Nb2N (space group P-31m), Mn migration by the vacancy mechanism, on Nb's site, paired with a vacancy of Nb
functional: DFT-r2SCAN
remark: not checked against measurements
vacancy–solute binding energy, positive for attraction: 0.15 eV

nickel monosilicide (space group Pnma, orthorhombic), vacancy-mediated iridium diffusion, starting from Ir on Si's site and a vacancy of Si, whose lowest pair has Ir moved to Ni's site, axes b < a < c
functional: RPBE on r²SCAN geometries
remark: not checked against measurements; the host rearranges differently round the pair and the lone vacancy
vacancy–solute binding energy, positive for attraction: 0.98 eV

niobium(III) nitride (space group P-6m2, hexagonal), vacancy-mediated rhodium diffusion, on N's site, paired with a vacancy of N
functional: PBEsol on r²SCAN geometries
remark: not checked against measurements
vacancy–solute binding energy, positive for attraction: 0.87 eV

molybdenum monocarbide (space group P-6m2, hexagonal), vacancy-mediated cadmium diffusion, on Mo's site, paired with a vacancy of Mo
functional: DFT-r2SCAN
remark: not checked against measurements
vacancy–solute binding energy, positive for attraction: 0.96 eV

AlOs (space group Pm-3m, cubic), vacancy-mediated zirconium diffusion, starting from Zr on Os's site and a vacancy of Os, whose lowest pair has Zr moved to Al's site
functional: optB86b-vdW on r²SCAN geometries
remark: not checked against measurements; the host rearranges differently round the pair and the lone vacancy
vacancy–solute binding energy, positive for attraction: 0.44 eV

titanium(IV) carbide (space group Fm-3m, cubic), vacancy-mediated osmium diffusion, on C's site, paired with a vacancy of C
functional: optB86b-vdW on r²SCAN geometries
remark: not checked against measurements
vacancy–solute binding energy, positive for attraction: 0.77 eV

Al3Ni2 (space group P-3m1, trigonal), vacancy-mediated gallium diffusion, on Ni's site, paired with a vacancy of Ni
functional: PBEsol on r²SCAN geometries
remark: not checked against measurements
vacancy–solute binding energy, positive for attraction: 0.19 eV

moly disilicide (space group I4/mmm, tetragonal), vacancy-mediated gallium diffusion, on Si's site, paired with a vacancy of Si
functional: DFT-r2SCAN
remark: not checked against measurements; may not be converged with the cell's size
vacancy–solute binding energy, positive for attraction: -0.18 eV

N3Nb4 (space group I4/mmm, tetragonal), vacancy-mediated magnesium diffusion, on Nb's site, paired with a vacancy of Nb
functional: optB86b-vdW on r²SCAN geometries
remark: not checked against measurements
vacancy–solute binding energy, positive for attraction: 0.08 eV

ditantalum carbide (space group P-3m1, trigonal), vacancy-mediated scandium diffusion, on Ta's site, paired with a vacancy of Ta
functional: PBEsol on r²SCAN geometries
remark: not checked against measurements
vacancy–solute binding energy, positive for attraction: 0.58 eV

zirconium(III) nitride (space group Fm-3m, cubic), vacancy-mediated bismuth diffusion, on Zr's site, paired with a vacancy of Zr
functional: RPBE on r²SCAN geometries
remark: not checked against measurements
vacancy–solute binding energy, positive for attraction: 0.30 eV

AlIr (space group Pm-3m, cubic), vacancy-mediated iron diffusion, on Al's site, paired with a vacancy of Al
functional: PBEsol on r²SCAN geometries
remark: not checked against measurements
vacancy–solute binding energy, positive for attraction: -0.06 eV